Calculated properties

CaSc2Zn9 [C2/m]
functional: HSE
remark: doubtful: it includes the strain energy of another functional's geometry
ΔH_f: -0.3 eV per atom

tetragonal CrNi₄ (1 0 1) [No. 87], film thickness 8.7 Å
functional: mBEEF
vacuum work function: 4.6 eV

orthorhombic Ba₇Al₄Ge₉ [No. 42], neutral Ba-site vacancy (13-fold site), calculated in a cell of 40 atoms
functional: mBEEF
DOS within ~0.4 eV of E_F: 0.261 states/eV per atom

monoclinic antimony pentaselenide [No. 12]
functional: rev-vdW-DF2
remark: doubtful
calculated band gap: 0.7 eV

Au2AgZn [P4/mmm], neutral N interstitial, 32-atom cell, from the pure elements
functional: SevenNet-0 (machine-learned potential)
formation energy: 2.2 eV

Sc2TiMnSi2 [P-4m2], Cu substituting for Mn, 1 in 4
functional: r²SCAN
remark: doubtful
DOS within ~0.4 eV of E_F: 0.606 states/eV per atom
spin polarization near the Fermi level: -15.72 %
net μ_spin per cell: 1.572 Bohr magnetons
maximum local spin moment: 3.121 Bohr magnetons

LaAg3Al [I4mm]
functional: LDA
calculated band gap: 0.0 eV

CsGaCl3 [P-1], (010) surface, 13.3 Å film
functional: r²SCAN
calculated min. direct gap: 4.392 eV